First-principles data

Cu-site Co (site 2 of 2) in Mg-Cu-Zn compound MgCu₂Zn₁₀ (P1̄, no. 2) (1 out of 4) was studied in r2SCAN meta-GGA, where its mean distance from the doped site to its 10 nearest neighbours equals 2.495 Å and its change in volume per atom equals -0.621 %.

Within HSE12, the (100) surface of Zn6S5Se (C2) (11.5 Å film) is found to have an ionization energy of 6.83 eV.

Within r2SCAN meta-GGA, Si-site Al (site 1 of 3) in platinum nickel silicide (PtNi₂Si₃) (R3m, no. 160) (1 out of 12) is found to have a lattice constant a of 3.721 Å, a lattice constant c of 20.49 Å, a mean distance from the doped site to its 10 nearest neighbours of 2.649 Å and a change in volume per atom of 0.570 %.

Within r²SCAN+rVV10, a neutral vacancy on the O sublattice (next to 1 Co, 1 Fe and 2 Ni) in cobalt iron nickel oxide (CoFeNiO₄) (Imma, no. 74) (cell size N_atoms = 28) is found to have a net spin moment of the cell of 34 μB and a largest spin moment on one atom of 3.781 μB.

Within DFT (PBEsol), the (112̄0) surface of Pt-Pd-Ni compound PtPdNi₂ (R3̄m, no. 166) (thickness t = 5.3 Å) is found to have a surface energy of 2.20 J/m2.

Li4Cd4TiAg (P4/m) was studied in LDA (VWN), where its density of states within about 0.4 eV of the Fermi level equals 0.579 states/eV per atom.

Within r2SCAN meta-GGA, a neutral Al vacancy (site 2 of 2) in Ti12NiAl3 (P4/mmm) (32-atom cell) is found to have a mean outward shift of the defect site's first shell of neighbours of -0.134 Å and a largest shift of a host atom of 1.882 Å.

the Ni-Cu compound NiCu₄ (I4/mmm, no. 139) was studied in r2SCAN meta-GGA, where its density of states within about 0.2 eV of the Fermi level equals 0.473 states/eV per atom.

Within r2SCAN meta-GGA, the (110) surface of Al₂AsBi (I4̄2d, no. 122) (thickness t = 6.4 Å) is found to have a surface energy of 0.66 J/m2.

Within B3LYP, ordered CuInSe₁.₂₅S₀.₇₅ (Imm2, no. 44) is found to have an onset of strong absorption (10 per μm) of 2.354 eV, a reflectance at 589 nm of 24.43 %, a refractive index at 589 nm of 2.910, an extinction coefficient at 589 nm of 0.341, a refractive index at 193 nm of 2.514 and an extinction coefficient at 193 nm of 1.558.

A neutral Al antisite on the Ti site in Zr-Ti-Al compound Zr₂TiAl₃ (P6₃/mmc, no. 194) (cell size N_atoms = 36) was studied in HSE06 hybrid DFT, where its density of states within about 0.4 eV of the Fermi level equals 0.520 states/eV per atom.

calcium scandium indium oxide (CaScInO₄) (Cmc2₁, no. 36) was studied in r²SCAN+rVV10, where its theoretical band gap equals 4.02 eV.